{"compound": "thermal ALD of Ti5Si3 on Si/Ti-terminated Ti5Si3(0001) from Ti(CH3)2Cp2, then Si2Cl6, then H2", "system": "doses: 10 Pa for 2 s then 100 Pa for 10 s then 100 Pa for 10 s, with 5 s purges", "method": "a mean-field microkinetic model on r²SCAN+rVV10//rev-vdW-DF2 (worse than guessing on published processes)", "remark": "this model missed its lab check; the model has no sink for the precursor's carbon, so any that stays limits growth; some by-products' volatility is assumed; saturation is unsure, as dense layers rebuild the surface; no growth of Ti5Si3, with solid SiC favoured; that may be false, as this functional puts deposition too far uphill", "net Si atom uptake per ALD cycle at 200 °C [atoms/nm²]": 0.0072, "net Ti atom uptake per ALD cycle at 200 °C [atoms/nm²]": 0.00, "net Si atom uptake per ALD cycle at 300 °C [atoms/nm²]": -0.011, "net Ti atom uptake per ALD cycle at 300 °C [atoms/nm²]": -0.019}
{"compound": "thermal atomic layer deposition of WSi₂ from WCl₅, followed by SiHCl₃ and then H₂, on the Si-terminated (112) surface of tetragonal WSi₂", "system": "doses: 10 Pa for 2 s then 100 Pa for 10 s then 100 Pa for 10 s, with 5 s purges", "method": "a mean-field microkinetic model on rev-vdW-DF2 (worse than guessing on published processes)", "remark": "this model missed its lab check; some by-products' volatility is assumed; saturation is unsure, as dense layers rebuild the surface; no growth of WSi2; that may be false, as this functional puts deposition too far uphill", "net Si atom uptake per ALD cycle at 300 °C [atoms/nm²]": -0.015}
{"compound": "thermal ALD of TiSi2 on Si-terminated C49-TiSi2(021) (axes a < c < b) from TiCpCl3, then Si2H6", "system": "doses: 10 Pa for 2 s then 100 Pa for 10 s, with 5 s purges", "method": "a mean-field microkinetic model on optB88-vdW//rev-vdW-DF2 (worse than guessing on published processes)", "remark": "this model missed its lab check; the model has no sink for the precursor's carbon, so any that stays limits growth; no growth of TiSi2, with solid SiC favoured; that may be false, as this functional puts deposition too far uphill", "net Si atom uptake per ALD cycle at 400 °C [atoms/nm²]": 0.00, "net Ti atom uptake per ALD cycle at 400 °C [atoms/nm²]": 0.00}
{"compound": "thermal ALD of TiSi on Si-terminated TiSi(210) (axes b < c < a) from Ti(CH3)2Cp2, then Si2Cl6, then H2", "system": "doses: 10 Pa for 2 s then 100 Pa for 10 s then 100 Pa for 10 s, with 5 s purges", "method": "a mean-field microkinetic model on optB88-vdW//rev-vdW-DF2 (worse than guessing on published processes)", "remark": "this model missed its lab check; growth from the precursor alone may be false; the model has no sink for the precursor's carbon, so any that stays limits growth; some by-products' volatility is assumed; no growth of TiSi, with solid C favoured; that may be false, as this functional puts deposition too far uphill", "net Si atom uptake per ALD cycle at 200 °C [atoms/nm²]": 0.00, "net Ti atom uptake per ALD cycle at 200 °C [atoms/nm²]": 0.00}
{"compound": "thermal ALD of ZrSi2 on Si-terminated ZrSi2(021) (axes c < a < b) from Zr(CH3)2Cp2, then Si2H6", "system": "doses: 10 Pa for 2 s then 100 Pa for 10 s, with 5 s purges", "method": "a mean-field microkinetic model on r²SCAN+rVV10//rev-vdW-DF2 (worse than guessing on published processes)", "remark": "this model missed its lab check; the model has no sink for the precursor's carbon, so any that stays limits growth; no growth of ZrSi2, with solid SiC favoured; that may be false, as this functional puts deposition too far uphill", "net Si atom uptake per ALD cycle at 400 °C [atoms/nm²]": 0.00, "net Zr atom uptake per ALD cycle at 400 °C [atoms/nm²]": 0.00}